{"formula": "ZrTi2PdNi3P4", "sg": "Pm", "case": "+3% biaxial strain in (001), no Poisson relaxation", "xc": "r2SCAN", "density of states within about 0.4 eV of the Fermi energy [states/eV per atom]": 0.423, "average in-plane stress (tensile positive) [GPa]": 9.325}
{"formula": "bcc Ta", "xc": "PBEsol", "density of states within about 0.2 eV of the Fermi energy [states/eV per atom]": 1.331, "average vF [10⁵ m/s]": 6.054, "VRH shear modulus G [GPa]": 70.37, "modulus of elasticity (Hill average) [GPa]": 189.8, "E − E(Pm-3n) [meV per atom]": -38.53, "ν_VRH": 0.349, "expt.": "shear modulus = 69.2 GPa (bcc, polycrystal, 298 K), Young's modulus = 186 GPa (bulk), Poisson's ratio = 0.34 (polycrystal, annealed, commercial purity)"}